VMoIr6 [Fm-3m] was studied in DFT-r2SCAN, where its ΔH_f equals -0.42 eV atom⁻¹.
CdNbPd2 [P4/mmm] was studied in DFT-PBEsol, where its ΔH_f equals -0.39 eV atom⁻¹.
Within SCAN+rVV10, WNb [P42/mmc] is found to have an average volume per atom of 16.8 Å³ per atom.
CsMg4PAs2 [P4/mmm] (-1% biaxial strain parallel to (100)) was studied in vdW-DF3-opt1 (remark: without LO-TO splitting), where its top zone-centre optical mode equals 321 cm^-1.